Relaxed structures from a DFT study of Ti(CH3NCH2)(N(CH3)2) adsorbed on Al-terminated Al3Ti(110) precovered with 8.6 C per nm²

They can include metastable forms and reference structures, such as a clean host or a free molecule. Learned potentials proposed many of the starting structures, and made any amorphous part.

A slab (Al66C16H11N2Ti19), relaxed in rev-vdW-DF2 with the first 48 atoms held:
114
Lattice="10.842 0 0 -2.7105 12.9145 0 0 0 25" pbc="T T F"
Al 1.355 2.152 6
Al 4.066 2.152 6
Al 6.776 2.152 6
Al 9.487 2.152 6
Al -1.355 6.457 6
Al 1.355 6.457 6
Al 4.066 6.457 6
Al 6.776 6.457 6
Al -1.355 10.762 6
Al 1.355 10.762 6
Al 4.066 10.762 6
Al 6.776 10.762 6
Al 0 0 7.355
Ti 2.711 0 7.355
Al 5.421 0 7.355
Ti 8.132 0 7.355
Ti 0 4.305 7.355
Al 2.71 4.305 7.355
Ti 5.421 4.305 7.355
Al 8.132 4.305 7.355
Al 0 8.61 7.355
Ti 2.711 8.61 7.355
Al 5.421 8.61 7.355
Ti 8.131 8.61 7.355
Al 1.355 2.152 8.71
Al 4.066 2.152 8.71
Al 6.776 2.152 8.71
Al 9.487 2.152 8.71
Al -1.355 6.457 8.71
Al 1.355 6.457 8.71
Al 4.066 6.457 8.71
Al 6.776 6.457 8.71
Al -1.355 10.762 8.71
Al 1.355 10.762 8.71
Al 4.066 10.762 8.71
Al 6.776 10.762 8.71
Ti 0 0 10.066
Al 2.711 0 10.066
Ti 5.421 0 10.066
Al 8.132 0 10.066
Al 0 4.305 10.066
Ti 2.71 4.305 10.066
Al 5.421 4.305 10.066
Ti 8.132 4.305 10.066
Ti 0 8.61 10.066
Al 2.711 8.61 10.066
Ti 5.421 8.61 10.066
Al 8.131 8.61 10.066
Al -1.39 10.711 11.335
Al 1.296 10.862 11.307
Al 6.704 2.11 11.409
Al 9.47 2.069 11.445
Al 1.314 2.177 11.404
Al 4.039 6.455 11.359
Al 4.096 10.84 11.372
Al 4.002 2.101 11.499
C 9.471 4.411 11.523
Al 6.726 6.426 11.458
Al -1.35 6.542 11.54
Al 6.795 10.761 11.512
Al 1.399 6.443 11.583
Al 5.162 8.534 12.724
Ti 2.556 9.101 12.717
Ti -0.131 12.777 12.654
Al 2.687 4.191 12.781
Ti 5.405 4.326 12.765
Al -0.17 8.716 12.818
Al 5.154 0.081 12.914
Al 10.803 0.143 12.948
Al 8.042 3.925 12.9
Ti 7.943 8.445 12.984
Ti 5.416 12.753 12.974
Ti -0.017 4.265 13.082
C 6.871 5.498 13.429
C 4.164 10.195 13.386
C 3.5 1.277 13.606
C 1.512 5.623 13.62
C -1.299 7.228 13.6
C 7.065 11.465 13.625
Al 2.984 6.995 13.983
Al -1.792 10.854 13.953
C 6.58 0.117 14.243
Al 1.566 1.857 14.23
C 1.347 8.564 14.234
C 6.429 8.366 14.314
Al 6.736 2.042 14.372
Al 9.479 2.129 14.356
C 9.385 4.117 14.456
Al 8.489 5.875 14.511
Al 5.87 10.226 14.534
Al 4.204 2.79 14.646
Al 5.765 6.584 14.72
Al 0.356 6.874 14.706
Al 0.875 10.518 14.72
Al 3.356 11.28 14.932
C 4.032 5.935 15.291
Ti 2.437 4.921 15.425
C 1.986 2.192 16.2
N 3.162 3.103 16.243
N 0.905 6.166 16.454
H 2.259 1.197 16.61
H -0.389 4.481 16.618
H 1.162 2.574 16.834
H 2.092 7.902 16.804
C 0.047 5.264 17.252
C 1.469 7.193 17.362
H 4.666 3.889 17.508
C 3.793 3.222 17.568
H -0.787 5.819 17.723
H 4.116 2.232 17.938
H 0.661 7.754 17.867
H 0.629 4.8 18.071
H 2.092 6.721 18.142
H 3.086 3.638 18.31

A slab (Al66C16H11N2Ti19), relaxed in rev-vdW-DF2 with the first 48 atoms held:
114
Lattice="10.842 0 0 -2.7105 12.9145 0 0 0 25" pbc="T T F"
Al 1.355 2.152 6
Al 4.066 2.152 6
Al 6.776 2.152 6
Al 9.487 2.152 6
Al -1.355 6.457 6
Al 1.355 6.457 6
Al 4.066 6.457 6
Al 6.776 6.457 6
Al -1.355 10.762 6
Al 1.355 10.762 6
Al 4.066 10.762 6
Al 6.776 10.762 6
Al 0 0 7.355
Ti 2.711 0 7.355
Al 5.421 0 7.355
Ti 8.132 0 7.355
Ti 0 4.305 7.355
Al 2.71 4.305 7.355
Ti 5.421 4.305 7.355
Al 8.132 4.305 7.355
Al 0 8.61 7.355
Ti 2.711 8.61 7.355
Al 5.421 8.61 7.355
Ti 8.131 8.61 7.355
Al 1.355 2.152 8.71
Al 4.066 2.152 8.71
Al 6.776 2.152 8.71
Al 9.487 2.152 8.71
Al -1.355 6.457 8.71
Al 1.355 6.457 8.71
Al 4.066 6.457 8.71
Al 6.776 6.457 8.71
Al -1.355 10.762 8.71
Al 1.355 10.762 8.71
Al 4.066 10.762 8.71
Al 6.776 10.762 8.71
Ti 0 0 10.066
Al 2.711 0 10.066
Ti 5.421 0 10.066
Al 8.132 0 10.066
Al 0 4.305 10.066
Ti 2.71 4.305 10.066
Al 5.421 4.305 10.066
Ti 8.132 4.305 10.066
Ti 0 8.61 10.066
Al 2.711 8.61 10.066
Ti 5.421 8.61 10.066
Al 8.131 8.61 10.066
Al 4.027 10.737 11.315
Al 1.306 10.761 11.327
Al 4.056 2.055 11.392
Al 6.763 2.105 11.399
Al 1.327 6.519 11.447
Al 6.686 6.467 11.405
Al -1.408 10.816 11.374
Al 6.791 10.764 11.449
Al 1.292 2.127 11.452
Al 3.983 6.528 11.508
Al -1.352 6.614 11.543
C 9.475 4.408 11.629
Al 9.417 2.199 11.655
Ti 5.46 4.227 12.672
Al 5.464 8.742 12.697
Al -0.173 8.935 12.694
Ti 2.677 8.859 12.739
Al 2.474 12.787 12.71
Al 2.733 3.978 12.751
Ti 5.168 12.513 12.882
Ti -0.255 12.751 12.919
Al 10.505 0.157 12.99
Ti 0.163 4.468 13.025
C 9.122 7.836 13.154
Al 8.193 4.374 13.265
C 6.624 5.665 13.334
C 4.078 10.288 13.326
C -0.767 10.755 13.449
C 6.886 11.3 13.544
Ti 8.091 9.549 13.751
C 4.259 3.349 13.989
Al 2.311 6.551 14.003
Al 7.802 1.901 14.222
C 1.209 8.331 14.153
C 1.171 0.541 14.269
C 6.381 0.457 14.276
Al 7.88 6.848 14.268
Al -0.304 6.889 14.271
Al 5.211 6.614 14.483
C 6.372 8.332 14.516
Al 1.037 10.389 14.508
Al 4.612 1.479 14.655
Al 1.166 2.418 14.713
C 9.35 5.337 14.685
Al 5.639 10.241 14.833
Al 3.412 11.457 15.027
Al -1.862 11.653 14.969
Ti 3.371 4.363 15.323
Al 9.615 3.52 15.395
H 6.426 4.24 15.967
N 2.503 2.715 16.23
N 4.853 5.659 16.169
C 3.55 1.642 16.383
H 3.068 0.694 16.689
C 5.973 4.88 16.739
H 3.482 7.17 16.789
H 6.76 5.546 17.141
H 4.221 1.926 17.221
C 4.294 6.556 17.207
H 1.115 3.821 17.413
C 1.835 2.992 17.519
H 5.63 4.237 17.572
H 5.074 7.235 17.599
H 1.28 2.107 17.881
H 3.892 5.978 18.06
H 2.575 3.26 18.296

A slab (Al66C16H11N2Ti19), relaxed in rev-vdW-DF2 with the first 48 atoms held:
114
Lattice="10.842 0 0 -2.7105 12.9145 0 0 0 25" pbc="T T F"
Al 1.355 2.152 6
Al 4.066 2.152 6
Al 6.776 2.152 6
Al 9.487 2.152 6
Al -1.355 6.457 6
Al 1.355 6.457 6
Al 4.066 6.457 6
Al 6.776 6.457 6
Al -1.355 10.762 6
Al 1.355 10.762 6
Al 4.066 10.762 6
Al 6.776 10.762 6
Al 0 0 7.355
Ti 2.711 0 7.355
Al 5.421 0 7.355
Ti 8.132 0 7.355
Ti 0 4.305 7.355
Al 2.71 4.305 7.355
Ti 5.421 4.305 7.355
Al 8.132 4.305 7.355
Al 0 8.61 7.355
Ti 2.711 8.61 7.355
Al 5.421 8.61 7.355
Ti 8.131 8.61 7.355
Al 1.355 2.152 8.71
Al 4.066 2.152 8.71
Al 6.776 2.152 8.71
Al 9.487 2.152 8.71
Al -1.355 6.457 8.71
Al 1.355 6.457 8.71
Al 4.066 6.457 8.71
Al 6.776 6.457 8.71
Al -1.355 10.762 8.71
Al 1.355 10.762 8.71
Al 4.066 10.762 8.71
Al 6.776 10.762 8.71
Ti 0 0 10.066
Al 2.711 0 10.066
Ti 5.421 0 10.066
Al 8.132 0 10.066
Al 0 4.305 10.066
Ti 2.71 4.305 10.066
Al 5.421 4.305 10.066
Ti 8.132 4.305 10.066
Ti 0 8.61 10.066
Al 2.711 8.61 10.066
Ti 5.421 8.61 10.066
Al 8.131 8.61 10.066
Al 4.063 6.451 11.252
Al -1.448 10.689 11.273
Al 1.286 10.838 11.309
Al 9.419 2.139 11.386
Al 6.694 2.169 11.378
Al 6.737 6.378 11.395
Al 9.464 6.489 11.443
Al 3.996 10.813 11.43
Al 3.961 2.127 11.513
Al 1.23 2.198 11.471
Al 1.361 6.478 11.512
Al 6.714 10.748 11.526
Al 7.978 4.083 12.734
Al 5.083 8.569 12.734
Ti -0.193 12.677 12.707
Al 10.682 0.15 12.832
Al 2.553 4.138 12.766
Ti -0.144 4.535 12.824
Al 5.109 0.098 12.884
Ti 5.288 4.512 12.906
Al -0.364 8.792 12.854
Ti 2.392 9.013 12.889
Ti 5.28 12.889 12.878
Ti 7.845 8.241 12.963
C 6.869 5.661 13.409
C 3.981 10.161 13.443
C 3.371 1.355 13.473
C -1.266 7.111 13.535
C 6.827 11.606 13.534
C 1.527 5.682 13.574
Al 3.322 6.673 13.693
Al 8.559 10.685 13.992
C 6.557 0.276 14.242
Al 6.595 2.218 14.163
Al 9.866 2.205 14.159
C 9.345 4.065 14.261
C 6.386 8.498 14.337
C 1.014 8.92 14.309
Al 5.696 10.331 14.506
C -0.856 11.891 14.495
Al 4.056 2.815 14.598
Al 8.517 5.829 14.567
Al 0.477 7.036 14.629
Al 1.685 0.988 14.781
Al 0.795 10.815 14.783
Al 5.914 6.662 14.867
Al 3.275 11.435 14.957
C 4.202 5.752 15.185
Ti 2.475 4.955 15.381
N 3.122 3.097 16.262
N 1.038 6.292 16.366
C 2.153 1.981 16.469
H -0.228 4.581 16.469
H 2.255 7.996 16.724
H 1.263 2.326 17.03
H 2.632 1.21 17.107
C 0.171 5.369 17.126
H 4.632 4.16 17.312
C 1.622 7.293 17.282
C 3.862 3.401 17.506
H -0.694 5.897 17.573
H 0.828 7.869 17.794
H 4.342 2.488 17.904
H 0.73 4.902 17.96
H 2.239 6.803 18.058
H 3.18 3.779 18.291

A slab (Al66C12Ti18), relaxed in rev-vdW-DF2 with the first 48 atoms held:
96
Lattice="10.842 0 0 -2.7105 12.9145 0 0 0 25" pbc="T T F"
Al 1.355 2.152 6
Al 4.066 2.152 6
Al 6.776 2.152 6
Al 9.487 2.152 6
Al -1.355 6.457 6
Al 1.355 6.457 6
Al 4.066 6.457 6
Al 6.776 6.457 6
Al -1.355 10.762 6
Al 1.355 10.762 6
Al 4.066 10.762 6
Al 6.776 10.762 6
Al 0 0 7.355
Ti 2.711 0 7.355
Al 5.421 0 7.355
Ti 8.132 0 7.355
Ti 0 4.305 7.355
Al 2.71 4.305 7.355
Ti 5.421 4.305 7.355
Al 8.132 4.305 7.355
Al 0 8.61 7.355
Ti 2.711 8.61 7.355
Al 5.421 8.61 7.355
Ti 8.131 8.61 7.355
Al 1.355 2.152 8.71
Al 4.066 2.152 8.71
Al 6.776 2.152 8.71
Al 9.487 2.152 8.71
Al -1.355 6.457 8.71
Al 1.355 6.457 8.71
Al 4.066 6.457 8.71
Al 6.776 6.457 8.71
Al -1.355 10.762 8.71
Al 1.355 10.762 8.71
Al 4.066 10.762 8.71
Al 6.776 10.762 8.71
Ti 0 0 10.066
Al 2.711 0 10.066
Ti 5.421 0 10.066
Al 8.132 0 10.066
Al 0 4.305 10.066
Ti 2.71 4.305 10.066
Al 5.421 4.305 10.066
Ti 8.132 4.305 10.066
Ti 0 8.61 10.066
Al 2.711 8.61 10.066
Ti 5.421 8.61 10.066
Al 8.131 8.61 10.066
Al 4.008 6.429 11.282
Al 6.716 6.453 11.333
Al -1.389 10.799 11.288
Al 6.691 2.117 11.438
Al 9.483 2.07 11.444
Al 1.32 2.153 11.367
Al 1.324 10.875 11.41
Al 3.98 2.191 11.52
C 9.495 4.333 11.535
Al 1.343 6.44 11.488
Al 9.461 6.502 11.542
Al 4.045 10.735 11.508
Al 6.761 10.783 11.517
Ti 5.424 4.488 12.65
Ti -0.123 12.878 12.725
Al 5.035 8.294 12.811
Al -0.366 8.903 12.785
Al -0.051 0.241 12.949
Ti 7.828 8.375 12.933
Ti 2.426 8.773 12.894
Ti 5.427 12.861 12.942
Al 5.171 0.242 12.986
Al 8.071 3.851 12.963
Al 2.736 4.236 12.988
Ti 0.048 4.261 13.114
C 7.009 5.539 13.195
C 1.506 5.774 13.508
C -1.366 7.281 13.499
C 4.023 9.922 13.486
C 6.957 11.542 13.597
C 3.57 1.502 13.683
Al -1.957 10.891 13.888
Al 1.585 2.031 14.064
Al 3.248 6.459 14.162
C 3.914 12.893 14.24
C 6.38 8.242 14.318
C 1.033 8.902 14.284
C 9.417 4.158 14.436
C 4.326 4.803 14.375
Al 0.382 7.068 14.384
Al 5.831 10.143 14.397
Al 8.514 5.9 14.523
Al 9.576 2.204 14.645
Al 0.685 10.813 14.616
Al 5.939 6.289 14.733
Al 4.597 2.847 14.768
Al 3.224 11.179 14.836
Al 6.956 1.728 15.006
